{"formula": "C8H8N18O8", "sg": "No. 2", "xc": "r2SCAN+rVV10", "hole mass (at 12° from b) [m_e]": 3.0, "hole mass (at 3° from a) [m_e]": 5.6}
{"formula": "Fr2SeCl4", "sg": "I4/mmm", "xc": "r2SCAN+rVV10", "hole mass (in the ab plane) [m_e]": 28}
{"formula": "Ba2BiAlO6", "sg": "No. 166", "xc": "r2SCAN", "hole mass (in the ab plane) [m_e]": 2.4, "hole mass (along c) [m_e]": 5.2}
{"formula": "Gd4Zr3O12", "sg": "P-1", "xc": "r2SCAN", "hole mass (at 38° from b) [m_e]": 4.0, "hole mass (at 27° from the normal to the ab plane) [m_e]": 8.3, "hole mass (at 17° from a) [m_e]": 16}
{"formula": "CmBr4", "sg": "No. 2", "xc": "r2SCAN+rVV10", "hole mass (at 3° from a) [m_e]": 1.1, "hole mass (at 23° from [1−1−1]) [m_e]": 11, "hole mass (at 15° from the normal to the ab plane) [m_e]": 24}
{"formula": "K4Ti2(PO4)F9", "sg": "No. 14", "xc": "r2SCAN", "hole mass (along b) [m_e]": 17, "hole mass (along a) [m_e]": 42}
{"formula": "Fr2AmO4", "sg": "No. 139", "xc": "r2SCAN", "hole mass (in the ab plane) [m_e]": 3.3}
{"formula": "C14H8Se2", "sg": "No. 14", "xc": "r2SCAN+rVV10", "hole mass (along b) [m_e]": 2.0, "hole mass (at 8° from the normal to the bc plane) [m_e]": 9.6, "hole mass (at 8° from c) [m_e]": 24}
{"formula": "K2TlGaF6", "sg": "No. 148", "xc": "r2SCAN", "hole mass (in the ab plane) [m_e]": 2.7, "hole mass (along c) [m_e]": 3.2}
{"formula": "Rb3Ca2H7", "sg": "No. 139", "xc": "r2SCAN", "hole mass (in the ab plane) [m_e]": 2.6, "hole mass (along c) [m_e]": 5.7}
{"formula": "Li2Ta4O11", "sg": "No. 167", "xc": "r2SCAN", "hole mass (in the ab plane) [m_e]": 2.4, "hole mass (along c) [m_e]": 5.4}
{"formula": "C10H10BaO8S2", "sg": "No. 15", "xc": "r2SCAN+rVV10", "hole mass (along b) [m_e]": 2.1, "hole mass (at 2° from c) [m_e]": 38}